DFT results

crystal & symmetry & method & remark & result \\
\hline
cubic V$_2$Nb & Fd$\bar{3}$m & r2SCAN meta-GGA & - & real part of the relative permittivity at 633 nm 0.44; imaginary dielectric function ε$_2$(633 nm) 42 \\
rhombohedral Sn$_2$Ta$_3$Ti$_3$ & R32 & r2SCAN meta-GGA & - & mean atoms-in-molecules (AIM) charge on Ti 1.02 e; mean atoms-in-molecules (AIM) charge on Ta -0.18 e; mean atoms-in-molecules (AIM) charge on Sn -1.26 e \\
tetragonal Mg$_2$RaH$_6$ & P4/mmm & r2SCAN meta-GGA & - & average Bader volume per Ra atom 26.9 Å3; average Bader volume per Mg atom 6.5 Å3; average Bader volume per H atom 14.3 Å3 \\
monoclinic Ga$_3$Rh$_7$ & C2/m & r2SCAN meta-GGA & - & minimum Rh–Ga interatomic distance 2.49 Å \\
MgSiO$_3$ ilmenite & - & r2SCAN meta-GGA & - & average Bader volume per Mg atom 4.5 Å3; average Bader volume per Si atom 2.5 Å3; average Bader volume per O atom 12.2 Å3 \\
tetragonal Al$_3$Ru$_4$Cr & I4/mmm & r2SCAN meta-GGA & metallic, and in good metals electrons carry most of the heat & ratio of bulk modulus to shear modulus 1.97; longitudinal wave speed c$_L$ 6.91 km/s; transverse sound velocity 3.80 km/s; Debye velocity 4.24 km/s; Θ$_D$ 535 K; κ$_L$,min 1.5 W/m·K \\
monoclinic Mo$_4$UCaO$_{16}$ & P2/c & r2SCAN meta-GGA & - & C$_{44}$ 55.2 GPa; C$_{55}$ 31.0 GPa; C$_{66}$ 14.0 GPa; C$_{15}$ -0.2 GPa; C$_{25}$ -2.3 GPa; C$_{35}$ 5.5 GPa \\
trigonal NpRbCsBr$_6$ & P$\bar{3}$1c & r2SCAN+rVV10 & - & minimum Np–Br interatomic distance 2.76 Å; minimum Rb–Br interatomic distance 3.42 Å; minimum Cs–Br interatomic distance 3.65 Å \\
orthorhombic BiAg$_5$Y$_6$ & Immm & r2SCAN meta-GGA & - & minimum Y–Ag interatomic distance 3.02 Å; minimum Y–Bi interatomic distance 3.21 Å \\
orthorhombic In$_3$Au$_2$Mg$_8$ & Cmmm & r2SCAN meta-GGA & - & absorption cross section per unit volume of a small sphere in water from 400 to 700 nm 14 μm²/μm³; absorption cross section per unit volume of a small sphere in water from 700 to 1350 nm 3.3 μm²/μm³ \\
PdPt7Ge2Bi2 & I4/mmm & HSE06 hybrid DFT & - & calculated bandgap 0.00 eV \\
Y2RuZn3 & R-3m & r2SCAN meta-GGA & - & absorption cross section per unit volume of a small sphere in water from 400 to 700 nm 16 μm²/μm³; absorption cross section per unit volume of a small sphere in water from 700 to 1350 nm 6.0 μm²/μm³ \\
triclinic CrTi$_3$Sb$_2$P$_6$O$_{24}$ & P1 & r2SCAN+U & - & occupation n_3d per Cr atom 4.0; chromium 3d band centre (filled states only, valence band top at zero) -4.48 eV; occupation n_3d per Ti atom 1.9; titanium 3d band centre (filled states only, valence band top at zero) -5.62 eV; occupation n_5s per Sb atom 1.8; antimony 5s band centre (filled states only, valence band top at zero) -8.41 eV \\
monoclinic Ba$_2$SiS$_8$O$_{28}$ & P2$_1$/c & r2SCAN meta-GGA & - & ratio of bulk modulus to shear modulus 1.91; longitudinal wave speed c$_L$ 3.44 km/s; transverse sound velocity 1.91 km/s; Debye velocity 2.12 km/s; Θ$_D$ 251 K; κ$_L$,min 0.64 W/m·K \\
double perovskite YNaCs$_2$Br$_6$ & - & r2SCAN+rVV10 & - & V$_{zz}$ at the Cs nucleus 0.00 ×10²¹ V/m²; V$_{zz}$ at the Na nucleus 0.00 ×10²¹ V/m²; V$_{zz}$ at the Y nucleus 0.00 ×10²¹ V/m²; V$_{zz}$ at the Br nucleus 8.04 ×10²¹ V/m²; EFG asymmetry parameter η at the Br site 0.00; Br quadrupolar coupling magnitude 60.0 MHz \\
Nb6PtSn & Pm-3 & r2SCAN meta-GGA & - & V/N 17.9 Å³ per atom \\